First-principles data

We ran DFT (r2SCAN) on RbAgHfS3 (P21/m) and found that its energy separation between the two highest valence bands is 0.36 eV.

When Rb4KReO6 (C2/m) is calculated with DFT (r2SCAN), the energy separation between the two highest valence bands is 0.00 eV.

When orthorhombic Cs3Na2I5 (Immm) is calculated with r2SCAN+rVV10, the energy separation between the two highest valence bands is 0.00 eV.

We ran DFT (r2SCAN) on orthorhombic KC3O3 (Fddd) and found that its energy separation between the two highest valence bands is 0.00 eV.

We ran r2SCAN+rVV10 on triclinic C16H11NOS2 (P-1) and found that its energy separation between the two highest valence bands is 0.07 eV.

We ran r2SCAN+rVV10 on monoclinic Na2PmAcTe4 (P2/m) and found that its energy separation between the two highest valence bands is 0.00 eV.

When triclinic C12H14N2O10U (P-1) is calculated with r2SCAN+rVV10, the energy separation between the two highest valence bands is 0.00 eV.

We ran DFT (r2SCAN) on SmOCl (P4/nmm) and found that its energy separation between the two highest valence bands is 0.00 eV.

We ran DFT (r2SCAN) on monoclinic CaY2F8 (Cm) and found that its energy separation between the two highest valence bands is 0.00 eV.

We ran DFT (r2SCAN) on monoclinic Ba2Ga(OH)7 (C2/c) and found that its energy separation between the two highest valence bands is 0.00 eV.

We ran DFT (r2SCAN) on tetragonal Ti3Ni4As4 (I-42m) and found that its energy separation between the two highest valence bands is 0.00 eV.

We ran DFT (r2SCAN) on triclinic AgNbS4 (P1) and found that its energy separation between the two highest valence bands is 0.11 eV.

We ran DFT (r2SCAN) on monoclinic Na4SnGe2S6 (C2) and found that its energy separation between the two highest valence bands is 0.68 eV.

When triclinic C10H18O4 (P-1) is calculated with r2SCAN+rVV10, the energy separation between the two highest valence bands is 0.12 eV.

We ran r2SCAN+rVV10 on monoclinic Rb2KTl3Cl6 (C2/m) and found that its energy separation between the two highest valence bands is 0.00 eV.

When cubic NaLi2Sb (Fm-3m) is calculated with DFT (r2SCAN), the energy separation between the two highest valence bands is 0.00 eV.

When monoclinic Cs2Dy2HfS6 (C2/m) is calculated with r2SCAN+rVV10, the energy separation between the two highest valence bands is 0.00 eV.

When monoclinic Ca2InF7 (P21/c) is calculated with DFT (r2SCAN), the energy separation between the two highest valence bands is 0.00 eV.

When rhombohedral Li3PdSc3O8 (R-3m) is calculated with DFT (r2SCAN), the energy separation between the two highest valence bands is 0.01 eV.

We ran DFT (r2SCAN) on FrLiCdO2 (C2/m) and found that its energy separation between the two highest valence bands is 0.00 eV.

We ran r2SCAN+rVV10 on Na4LiBr5 (C2/m) and found that its energy separation between the two highest valence bands is 0.00 eV.

We ran r2SCAN+rVV10 on monoclinic K3Pm2BiSe6 (C2/m) and found that its energy separation between the two highest valence bands is 0.02 eV.

We ran DFT (r2SCAN) on orthorhombic Ba2PdH6 (Cmce) and found that its energy separation between the two highest valence bands is 0.00 eV.

When triclinic C27H20Br2O3 (P1) is calculated with r2SCAN+rVV10, the energy separation between the two highest valence bands is 0.03 eV.

When KSnBi (P63mc) is calculated with r2SCAN+rVV10, the energy separation between the two highest valence bands is 0.50 eV.

We ran r2SCAN+rVV10 on monoclinic Ba2SrGa2As4 (C2/m) and found that its energy separation between the two highest valence bands is 0.45 eV.

When monoclinic KGeClF2 (P21/m) is calculated with DFT (r2SCAN), the energy separation between the two highest valence bands is 0.16 eV.

We ran r2SCAN+rVV10 on rhombohedral AgAsP2Se6 (R-3) and found that its energy separation between the two highest valence bands is 0.04 eV.

We ran r2SCAN+rVV10 on C10H10Cl2Cr2N2O6 (P21/c) and found that its energy separation between the two highest valence bands is 0.00 eV.

We ran r2SCAN+rVV10 on KTbTe4 (P4/nbm) and found that its energy separation between the two highest valence bands is 0.74 eV.

When orthorhombic Cs2Al2Si3O10 (Fdd2) is calculated with DFT (r2SCAN), the energy separation between the two highest valence bands is 0.00 eV.

We ran r2SCAN+rVV10 on orthorhombic CsSrAs (Pnma) and found that its energy separation between the two highest valence bands is 0.00 eV.